{"compound": "β-Si3N4(0001) with OH and NH coverages of 6.0 and 6.0 nm⁻²", "system": "etch step (*N)2(*NH)SiF + HF(g) → (*N)2SiF2···*NH2 (HF adding across the Si-N back bond (to *NH), with a neighbouring group of the surface as the proton's relay), 1.50 nm² cell", "method": "rev-vdW-DF2//r²SCAN+rVV10", "remark": "r2SCAN+rVV10 missed its lab check on barriers; the surface is metastable, as it has a lower form", "intrinsic activation barrier (referenced to the adsorbed reactants) [eV]": 1.18, "transition-state energy relative to the separated reactants [eV]": 0.66, "reverse barrier [eV]": 0.36}
{"compound": "a-Al2O3", "system": "reaction Al-O + H2 → Al-H + H-O of one molecule with one Al-O bond, at one 1.72 Å bond picked for a low transition state, with the attacked Al bonded to 4 O, and the leaving O to 3 Al at angles of 127° and 148° to the bond", "method": "r²SCAN+rVV10", "remark": "barely checked against measurements; a learned potential made the glass; other bonds change too; probably about 0.2 eV too low, to judge by coupled cluster on molecules; the search is unsure in glasses with a metal; the attacked bond doesn't fully break; a higher saddle may lie on the way", "energy barrier relative to the most stable pre-reaction complex at the bond [eV]": 0.72}
{"compound": "clean cobalt (0001) surface", "system": "reaction MoCp2H2 → C10H11Mo* + H* (by C-H scission; MoCp2H2 = bis(cyclopentadienyl)dihydridomolybdenum), 0.84 nm² cell", "method": "r²SCAN+rVV10", "remark": "this method missed its lab check on barriers; a higher saddle may lie on the way; crowded by its periodic images; the adsorbed molecule has a nearly broken bond", "ΔE‡ (from the adsorbed state) [eV]": 0.39}
{"compound": "clean copper (111) surface", "system": "reaction BuPO3H2 → C4H10O3P* + H* (by C-H scission; BuPO3H2 = butylphosphonic acid), 1.48 nm² cell", "method": "r²SCAN+rVV10", "remark": "this method missed its lab check on barriers", "ΔE‡ (from the adsorbed state) [eV]": 1.54, "transition-state energy relative to the separated reactants [eV]": 0.19}